[r2SCAN+rVV10] Ba2TeSe5 [Cm, monoclinic]: mean Bader charge (Ba) = 1.48 e, mean Bader charge (Te) = 0.25 e, mean Bader charge (Se) = -0.64 e
[r²SCAN] SrAg5In [I-4m2, tetragonal]: mean Bader charge (Sr) = 1.40 e, mean Bader charge (Ag) = -0.34 e, mean Bader charge (In) = 0.31 e
[r²SCAN] LiCuCO3 [Ibca]: mean Bader charge (Li) = 0.91 e, mean Bader charge (Cu) = 0.63 e, mean Bader charge (C) = 2.36 e, mean Bader charge (O) = -1.30 e
[r²SCAN] YAg2Zn2 [C2/m, monoclinic]: mean Bader charge (Y) = 1.67 e, mean Bader charge (Ag) = -0.66 e, mean Bader charge (Zn) = -0.18 e
[r²SCAN] gadolinium trihydride [P6_3/mmc, hexagonal]: mean Bader charge (Gd) = 1.87 e, mean Bader charge (H) = -0.62 e
[r²SCAN] CaLaCu [Cmcm]: mean Bader charge (Ca) = 0.81 e, mean Bader charge (La) = 0.47 e, mean Bader charge (Cu) = -1.28 e
[r²SCAN] ScZrFeCo [P4mm, tetragonal]: mean Bader charge (Sc) = 1.43 e, mean Bader charge (Zr) = 1.25 e, mean Bader charge (Fe) = -1.33 e, mean Bader charge (Co) = -1.35 e
[r2SCAN+rVV10] Cs3BiU2S9 [P-3m1, trigonal]: mean Bader charge (Cs) = 0.82 e, mean Bader charge (Bi) = 1.46 e, mean Bader charge (U) = 2.16 e, mean Bader charge (S) = -0.92 e
[r²SCAN] Sr8Al7 [P2_13, cubic]: mean Bader charge (Sr) = 1.23 e, mean Bader charge (Al) = -1.40 e
[r²SCAN] cobalt iodate [P2_1, monoclinic]: mean Bader charge (Co) = 1.48 e, mean Bader charge (I) = 2.70 e, mean Bader charge (O) = -1.15 e
[r²SCAN] YWB3 [P21/m]: mean Bader charge (Y) = 1.52 e, mean Bader charge (W) = 0.74 e, mean Bader charge (B) = -0.75 e
[r²SCAN] rubidium neodymium tetraphosphate [C2/c, monoclinic]: mean Bader charge (Rb) = 0.91 e, mean Bader charge (Nd) = 2.42 e, mean Bader charge (P) = 3.88 e, mean Bader charge (O) = -1.57 e
[r2SCAN+rVV10] CH2N4O [P4_12_12, tetragonal]: mean Bader charge (C) = 1.99 e, mean Bader charge (H) = 0.56 e, mean Bader charge (O) = -1.28 e, mean Bader charge (N) = -0.46 e
[r2SCAN+U] SrFeP2O7 [P21/c]: mean Bader charge (Sr) = 1.72 e, mean Bader charge (Fe) = 1.52 e, mean Bader charge (P) = 3.88 e, mean Bader charge (O) = -1.57 e
[r2SCAN+U+rVV10] TlAgFe2Cl8 [R-3, rhombohedral]: mean Bader charge (Tl) = 0.82 e, mean Bader charge (Ag) = 0.69 e, mean Bader charge (Fe) = 1.59 e, mean Bader charge (Cl) = -0.59 e
[r²SCAN] Na2GdF6 [P321, trigonal]: mean Bader charge (Na) = 0.91 e, mean Bader charge (Gd) = 2.36 e, mean Bader charge (F) = -0.70 e